β-Si3N4(0001) functionalized with NH2 at 6.0/nm² and NH at 6.0/nm², gain peak (mostly the bend of NH bonded to two Si; the higher in wavenumber of 2 such) in the infrared difference spectrum (after less before, reacting groups only, field normal to the surface, 20 cm-1 line width) of the step Ru(dmbd)(CO)3 → Ru(dmbd)(CO)2* + CO (dmbd = 2,3-dimethylbutadiene), in-plane cell area of 1.5 nm² / r2SCAN+rVV10 (remark: not checked against measurements; the product may have lower forms) / integrated absorption intensity A gained per cell, as for one IR line of equal height 12 km/mol